Calculated properties

Crystal  Symmetry  Case  Theory  Result
Lu2Ti2O7  C2/m  -1.5% uniaxial strain along [001]  HSE06  longest distance from Lu to its first shell of neighbours 2.251 Å; mean transverse strain 0.509 %
LuO3  Cmcm  -2% biaxial strain in the (001) plane  r2SCAN  longest distance from Lu to its first shell of neighbours 2.226 Å; strain normal to the (001) plane 1.786 %